DFT results

| Crystal | Method | Remark | Contact angle [degrees] |
|---|---|---|---|
| MoB2(10−14) (rhombohedral MoB2 structure)/Ir(111) interface | r2SCAN+rVV10 | - | 60 |
| Al(111) on PtSi(011) (MnP structure) | r2SCAN+rVV10 | this method failed its lab check | 22 |
| MoO2(100) (tugarinovite structure)/Al(111) interface | r2SCAN+rVV10 | this method failed its lab check | 54 |